Calculated properties

CuSnAs2 (I-42d) by r²SCAN -> density of states within about 0.2 eV of the Fermi energy 0.539 states/eV per atom
NbSTe (R3m), sheet, 3 layers by vdW-DF-C09 -> density of states within about 0.2 eV of the Fermi energy 1.115 states/eV per atom
TaNbC (P3m1) by PBEsol -> elastic tensor component C13 139.2 GPa, elastic tensor component C33 482.9 GPa, elastic tensor component C44 103.0 GPa
Sr4PdPb (Pmn21), (100)-oriented surface, film thickness 10.7 Å by r²SCAN -> workfunction 2.6 eV
hexagonal-diamond Ge (P63/mmc), As substituting for Ge, 1 in 36 by PBE+D3(BJ) -> ΔE_sub 0.5 eV
GaSe (gallium selenide), neutral gallium-on-selenium antisite (Ga_Se) in a sheet, 32-atom cell, Se-rich growth conditions by MACE-MPA-0 (machine-learned potential) (remark: doubtful) -> formation enthalpy 3.5 eV
BiSbS3 (R3m), two-dimensional structure, thickness of 2 layers by PBE+D3(BJ) -> mean nearest-neighbour (NN) spacing 2.735 Å, separation of the outermost nuclei along the surface normal 15.72 Å, average interlayer distance d 9.153 Å
HgSbS2Cl (Pnma) by PET-OMat-S+D3(BJ) (machine-learned potential) -> cell volume per atom 24 Å³ per atom
ordered Hf0.5Zr0.5O2 (Pmmn), (010)-oriented surface, film thickness 3.6 Å by HSE03 -> EA 2.1 eV
TiSiC2 (P3m1), (11-20)-oriented surface, film thickness 4.8 Å by r²SCAN -> surface energy 2.3 J/m2
SnGeSb2Te5 (Cm) by PET-OMAD-S (machine-learned potential) -> E_f -0.1 eV atom⁻¹
thortveitite-type magnesium pyroarsenate, bismuth substitutional on arsenic (Bi_As), 1/6 substitution by LDA (remark: doubtful: it includes the strain energy of another functional's geometry) -> ΔE_sub 3.2 eV
Ti3NbAl2C2 (P3m1), (11-20)-oriented surface, film thickness 6.1 Å by PBE -> density of states within about 0.2 eV of the Fermi energy 0.658 states/eV per atom
rock salt hafnium nitride (Fm-3m), (001)-oriented surface, film thickness 13.5 Å by r²SCAN (remark: doubtful: it includes the strain energy of another functional's geometry) -> surface energy 1.6 J/m2
ordered Ga0.25Sc0.75N (Pmmm) by PBEsol -> lattice parameter a 3.128 Å, unit cell dimension b 4.458 Å, length of lattice vector c 6.202 Å
alpha-mercurous molybdate, two-dimensional structure, thickness of 2 layers by rev-vdW-DF2 -> EA 5.1 eV